Relaxed structures from a DFT study of the reaction Ir(EtCp)(CO)2* → Ir(EtCp)(CO)* + CO* on Ir(111) precovered with 5.6 NH per nm²

They can include metastable forms and reference structures, such as a clean host or a free molecule. Learned potentials proposed many of the starting structures, and made any amorphous part.

A slab (H9Ir150N9), relaxed in rev-vdW-DF2 with the first 100 atoms held:
168
Lattice="13.643 0 0 -6.8215 11.8152 0 0 0 30" pbc="T T F"
Ir 1.364 0.788 6
Ir 4.093 0.788 6
Ir 6.821 0.788 6
Ir 9.55 0.788 6
Ir 12.279 0.788 6
Ir 0 3.151 6
Ir 2.729 3.151 6
Ir 5.457 3.151 6
Ir 8.186 3.151 6
Ir 10.914 3.151 6
Ir -1.364 5.514 6
Ir 1.364 5.514 6
Ir 4.093 5.514 6
Ir 6.822 5.514 6
Ir 9.55 5.514 6
Ir -2.729 7.877 6
Ir 0 7.877 6
Ir 2.729 7.877 6
Ir 5.457 7.877 6
Ir 8.186 7.877 6
Ir -4.093 10.24 6
Ir -1.364 10.24 6
Ir 1.364 10.24 6
Ir 4.093 10.24 6
Ir 6.822 10.24 6
Ir 0 0 8.228
Ir 2.729 0 8.228
Ir 5.457 0 8.228
Ir 8.186 0 8.228
Ir 10.914 0 8.228
Ir -1.364 2.363 8.228
Ir 1.364 2.363 8.228
Ir 4.093 2.363 8.228
Ir 6.822 2.363 8.228
Ir 9.55 2.363 8.228
Ir -2.729 4.726 8.228
Ir 0 4.726 8.228
Ir 2.729 4.726 8.228
Ir 5.457 4.726 8.228
Ir 8.186 4.726 8.228
Ir -4.093 7.089 8.228
Ir -1.364 7.089 8.228
Ir 1.364 7.089 8.228
Ir 4.093 7.089 8.228
Ir 6.821 7.089 8.228
Ir -5.457 9.452 8.228
Ir -2.729 9.452 8.228
Ir 0 9.452 8.228
Ir 2.729 9.452 8.228
Ir 5.457 9.452 8.228
Ir 0 1.575 10.456
Ir 2.729 1.575 10.456
Ir 5.457 1.575 10.456
Ir 8.186 1.575 10.456
Ir 10.914 1.575 10.456
Ir -1.364 3.938 10.456
Ir 1.364 3.938 10.456
Ir 4.093 3.938 10.456
Ir 6.822 3.938 10.456
Ir 9.55 3.938 10.456
Ir -2.729 6.301 10.456
Ir 0 6.301 10.456
Ir 2.729 6.301 10.456
Ir 5.457 6.301 10.456
Ir 8.186 6.301 10.456
Ir -4.093 8.665 10.456
Ir -1.364 8.665 10.456
Ir 1.364 8.665 10.456
Ir 4.093 8.665 10.456
Ir 6.821 8.665 10.456
Ir -5.457 11.027 10.456
Ir -2.729 11.027 10.456
Ir 0 11.027 10.456
Ir 2.729 11.027 10.456
Ir 5.457 11.027 10.456
Ir 1.364 0.788 12.684
Ir 4.093 0.788 12.684
Ir 6.821 0.788 12.684
Ir 9.55 0.788 12.684
Ir 12.279 0.788 12.684
Ir 0 3.151 12.684
Ir 2.729 3.151 12.684
Ir 5.457 3.151 12.684
Ir 8.186 3.151 12.684
Ir 10.914 3.151 12.684
Ir -1.364 5.514 12.684
Ir 1.364 5.514 12.684
Ir 4.093 5.514 12.684
Ir 6.822 5.514 12.684
Ir 9.55 5.514 12.684
Ir -2.729 7.877 12.684
Ir 0 7.877 12.684
Ir 2.729 7.877 12.684
Ir 5.457 7.877 12.684
Ir 8.186 7.877 12.684
Ir -4.093 10.24 12.684
Ir -1.364 10.24 12.684
Ir 1.364 10.24 12.684
Ir 4.093 10.24 12.684
Ir 6.822 10.24 12.684
Ir -0.004 0.006 14.868
Ir 2.731 0.013 14.925
Ir 5.457 0.005 14.852
Ir 10.915 0.001 14.938
Ir 1.344 2.36 14.934
Ir 4.104 2.373 14.92
Ir 6.826 2.351 14.904
Ir 9.553 2.357 14.89
Ir 12.275 2.354 14.892
Ir -2.716 4.718 14.892
Ir 0.005 4.715 14.921
Ir 2.728 4.73 14.877
Ir 5.447 4.723 14.929
Ir 8.178 4.735 14.89
Ir -4.094 7.093 14.896
Ir -1.352 7.085 14.891
Ir 1.376 7.09 14.925
Ir 4.087 7.086 14.946
Ir 6.811 7.084 14.868
Ir 0.013 9.45 14.91
Ir 5.457 9.44 14.929
Ir -5.457 9.456 14.907
Ir -2.723 9.463 14.886
Ir 2.732 9.458 14.87
Ir 1.368 11.809 14.911
Ir 2.73 1.57 17.096
Ir 5.507 1.578 17.137
Ir 8.186 1.611 17.142
Ir 6.875 3.879 17.069
Ir -1.395 3.957 17.112
Ir 9.529 4.018 17.066
Ir -2.72 6.304 17.069
Ir -0.058 6.334 17.132
Ir -1.352 8.622 17.06
Ir 6.839 8.648 17.108
Ir -4.036 8.679 17.074
Ir 1.339 8.695 17.134
Ir 4.073 8.714 17.116
Ir -0.042 11.001 17.125
Ir 5.521 10.984 17.122
Ir 10.895 1.605 17.243
Ir 5.524 6.317 17.204
Ir 8.257 6.285 17.161
Ir -5.382 10.984 17.153
Ir -2.756 11.005 17.169
Ir 2.722 11.037 17.241
Ir 0.004 1.579 17.262
Ir 1.345 3.924 17.266
Ir 4.179 3.9 17.295
Ir 2.721 6.34 17.263
N 5.447 0 18.396
N 1.247 5.584 18.437
N 6.946 7.126 18.419
N 2.708 9.397 18.447
N -6.759 11.714 18.413
N 9.476 0.836 18.461
N -1.382 2.474 18.456
N 2.751 3.037 18.454
N 4.162 5.555 18.45
H 6.978 7.143 19.442
H 6.893 11.682 19.437
H -1.378 11.802 19.42
H 9.456 0.837 19.486
H -1.388 2.493 19.481
H 2.748 3.009 19.479
H 1.223 5.594 19.462
H 4.182 5.562 19.476
H 2.696 9.375 19.472
